First-principles data

cubic Hf3N4 [I-43d], Au substituting for Hf, 1 in 12 / r2SCAN+rVV10 / calculated gap between filled and empty levels 0.000 eV
YFe4P10Se2 [P1], far pair / DFT-HSE06 / calculated gap between filled and empty levels 0.000 eV
CsKCdSn [Amm2, No. 38], neutral antisite Cd on the Sn sublattice (site 2 of 2), 32 atoms per supercell / DFT-PBEsol / calculated gap between filled and empty levels 0.000 eV
Cs2Ag2TiS4 [P42/mcm, No. 132], Sb dopant on a Ti site, 1 of 4 replaced / DD-PBE0 / calculated gap between filled and empty levels 1.292 eV / net spin moment of the cell 1 μB / largest spin moment on one atom 0.161 μB
LiNbO2 [P63/mmc, No. 194], Mn dopant on a Li site, dopant: Mn, 25% / AM05 / calculated gap between filled and empty levels 0.000 eV
Ag2CdSnSe4 [Pm, No. 6], Cl dopant on a Se site (site 1 of 4), dopant: Cl, 6.25% / DFT-r2SCAN / calculated gap between filled and empty levels 0.000 eV
SnGe4S2Te3 [Cm, No. 8], neutral missing Te atom (site 1 of 3), 30 atoms per supercell / DFT-r2SCAN / calculated gap between filled and empty levels 0.118 eV
In4P2AsSb [P-4m2, No. 115], neutral antisite As on the P sublattice, 32 atoms per supercell / vdW-DF-cx / calculated gap between filled and empty levels 0.000 eV